Simulation summary

a free-standing (111) film of 3 cation layers cut from polar orthorhombic (Pca21) HfO2, polar axis c, with 1 × (OH⁻ added on the positive face and H⁺ added on the negative face) per 45 Å² cell by r2SCAN+rVV10 (remark: not checked against measurements) -> mean bond length of OH bound to 2 cations (at the polarization's positive face) 2.25 Å, mean Bader charge of OH bound to 2 cations (at the polarization's positive face) -0.69 e
slab model of the tetragonal Hf₀.₅Zr₀.₅O₂ (110) surface (P42/nmc, free-standing, 6 cation layers), indexed with a = 3.6 Å, b = 3.6 Å, c = 5.2 Å, alternating Hf/Zr layers, coverage of 1 HCl per 26 Å² surface cell on each side by r2SCAN+rVV10 (remark: not checked against measurements; it may have no barrier to the lower form; only metastable) -> mean bond length of OH bound to 2 cations (at the surface) 2.08 Å, mean Bader charge of OH bound to 2 cations (at the surface) -0.64 e